{"compound": "C10H8ClNO", "space_group": "P-1, no. 2", "method": "r²SCAN+rVV10", "conduction-band density-of-states effective mass [m₀]": 9.1, "NC (300 K) [cm^-3]": 6.8e+20, "energy separation to the next conduction band [eV]": 0.00, "hole effective mass [m₀]": 8.4, "valence-band density-of-states effective mass [m₀]": 10, "effective density of states at the valence band edge at room temperature [cm^-3]": 8.4e+20}
{"compound": "Hf3Au4Sn4", "space_group": "I-42m", "method": "r²SCAN", "ΔE(VB1–VB2) [eV]": 0.40}
{"compound": "Hf6N5 (hafnium nitride)", "space_group": "C2/m, no. 12", "method": "r²SCAN", "shear modulus [GPa]": 136, "Young's modulus (Y) [GPa]": 345, "Poisson's ratio σ": 0.27, "density ρ [g/cm3]": 13.7, "bulk modulus B [GPa]": 250, "universal anisotropy index A^U": 0.07}
{"compound": "Y9In3C2 (yttrium indium carbide)", "space_group": "P-3m1, no. 164", "method": "r²SCAN", "wavelength of the dip in R(λ) [nm]": 520, "dip reflectivity R_dip [%]": 41}
{"compound": "Ag3PTe4", "space_group": "Pmn21, no. 31", "method": "r²SCAN+rVV10", "average Bader volume of Ag [Å3]": 24.7, "average Bader volume of P [Å3]": 21.0, "average Bader volume of Te [Å3]": 35.6}
{"compound": "Sc2Hf2Co3", "space_group": "R-3m", "method": "r²SCAN", "net spin moment [μB/atom]": 0.00}
{"compound": "Tl2CuAsO4", "space_group": "P21, no. 4", "method": "r²SCAN", "elastic stiffness C46 [GPa]": 1.0}
{"compound": "ZrNiPd", "space_group": "C2/m", "method": "r²SCAN", "⟨q_Bader⟩(Zr) [e]": 1.60, "⟨q_Bader⟩(Ni) [e]": -0.70, "⟨q_Bader⟩(Pd) [e]": -0.91}
{"compound": "GdScCCl2", "space_group": "P3m1, no. 156", "method": "r²SCAN+rVV10", "net spin moment [μB/atom]": 1.40}
{"compound": "Fr3LiPb4", "space_group": "Cmcm", "method": "r²SCAN", "n(Pb 6s) per atom summed over filled states": 1.7, "normalized first moment of the occupied Pb 6s projected density of states about the VBM [eV]": -7.83, "n(Pb 6p) per atom summed over filled states": 2.9, "normalized first moment of the occupied Pb 6p projected density of states about the VBM [eV]": -1.35}
{"compound": "CsH3P2O7·H2O", "space_group": "P-1, no. 2", "method": "r²SCAN", "electron effective mass at 6° from [110] [m₀]": 0.50, "electron mass transverse to that direction [m₀]": 0.52}
{"compound": "Li2BaS2", "space_group": "I4/mmm", "method": "r²SCAN", "dNN(Li–S) [Å]": 2.44, "dNN(Ba–S) [Å]": 3.34}
{"compound": "Hf-Zr-Zn-Ga compound HfZrZn2Ga", "space_group": "Amm2, no. 38", "method": "r²SCAN", "formation energy from the elements [eV atom⁻¹]": -0.40}
{"compound": "Mo2Pd6Ag", "space_group": "P-6m2", "method": "r²SCAN", "ε1 at 633 nm": -6.1, "optical dielectric constant (imaginary part, 633 nm)": 25}
{"compound": "Mn-Fe compound Mn2Fe5", "space_group": "P-1, no. 2", "method": "r²SCAN", "worst-axis ρ0λ [×10⁻¹⁶ Ω m²]": 17.0, "charge-current spin polarization Pj [%]": 59}
{"compound": "SrMgI4 (strontium magnesium iodide)", "space_group": "P2/m, no. 10", "method": "r²SCAN+rVV10", "effective mass of holes at 2° to the bc-plane normal [m₀]": 0.43, "valence-band hole effective mass at an angle of 2° to c [m₀]": 2.1, "mh* (∥ b) [m₀]": 3.1}